Crystal & Space group & System & experiment & Theory & Result \\
\hline
rock-salt CaO & Fm-3m & (100) surface, against: Si & - & band alignment (HSE06, as a correction to r2SCAN+rVV10) & barrier for electrons from silicon by HSE06 at the most stable face 4.67 eV; barrier for holes from silicon by HSE06 at the most stable face -0.50 eV; limiting barrier from silicon by HSE06 -0.50 eV \\
PbBiVO$_{5}$ & C2/m & - & - & HSE06 & calculated least direct gap 3.93 eV; calculated band gap with spin-orbit coupling 3.48 eV \\
Y2Pd6B & Fm-3m & (111) surface & - & r2SCAN & surface energy 1.23 J/m² \\
Co$_{4}$Al$_{3}$Si & P4/mmm & - & - & r2SCAN & largest atomic moment 0.73 μB; magnetisation 0.21 T; size of the spin polarisation at Fermi level 54 %; lead of parallel spins over the best other order 7 meV per magnetic atom \\
Bi2ZrO4Se & P4/mmm & - & - & DD-r2SCANH with spin-orbit coupling & excess of the least direct gap over the band gap by DD-r2SCANH 0.58 eV \\
(001) Sc$_{2}$GaTe surface & P2$_{1}$/m & - & - & r2SCAN & work function 4.20 eV \\
Cd3Zn6Al2S11 & P31m & - & - & r2SCAN+rVV10 & net moment 0.00 μB per atom \\
Li$_{12}$HgCd$_{5}$S$_{12}$ & P$\bar{4}$2m & - & - & r2SCAN+rVV10 & shear modulus 24 GPa; Young's modulus 62 GPa \\
Ba2Si3O8 & P21/c & (001) surface & - & r2SCAN & surface energy 0.58 J/m² \\
Ca$_{3}$N$_{4}$ & C2/m & - & - & HSE06 & calculated band gap 0.24 eV \\
ZrZnGa$_{22}$As$_{24}$ & P1 & - & - & r2SCAN & calculated band gap 0.78 eV \\
UO2Cl2·H2O & P21/m & no spin & UO2Cl2(H2O) (P21/m): formation enthalpy = -381.8 kcal/mol (298 K) & r2SCAN+rVV10 & energy of formation -2.08 eV per atom \\